DFT results

B3LYP-D4/C-PCM with no outer waters gives aqueous [Sn(C3H4N2)(H2O)3]²⁺ (distorted seesaw, singlet, ligand bound by 1 ring N, protonated at ring N; ligand, in any protonation state: pyrazole) a tin–ring nitrogen bond length of 2.270 angstrom, a shortest bond distance between tin and an aqua ligand of 2.326 angstrom and a longest Sn–O(H2O) bond of 2.472 angstrom.